Calculated properties

HI* → H* + I* on C6H6-precovered Mo(110) (1.7 C6H6/nm²), surface cell area 1.75 nm² by rev-vdW-DF2 → I-H distance in the transition state (breaking bond) 1.85 Å, magnitude of the transition state's imaginary frequency (rigid slab) 321 cm-1, net Bader charge on the adsorbate in the transition state -0.30 e, zero-point correction to the forward barrier -0.03 eV
reaction HI* → H* + I* on Rh(111) precovered with 1.3 hfac per nm², 1.57 nm² cell, hfac: hexafluoroacetylacetonate by rev-vdW-DF2 (remark: the saddle is mainly another motion than the bond's breaking) → I-H distance in the transition state (breaking bond) 1.71 Å, magnitude of the transition state's imaginary frequency (rigid slab) 455 cm-1, net Bader charge on the adsorbate in the transition state 0.33 e, zero-point correction to the forward barrier -0.04 eV
the reaction HI* → H* + I* on Si-terminated TaSi2(10-12) precovered with 7.9 Si per nm², 1.53 nm² cell by rev-vdW-DF2 → I-H distance in the transition state (breaking bond) 1.89 Å, magnitude of the transition state's imaginary frequency (rigid slab) 51 cm-1, net Bader charge on the adsorbate in the transition state -0.30 e, zero-point correction to the forward barrier -0.04 eV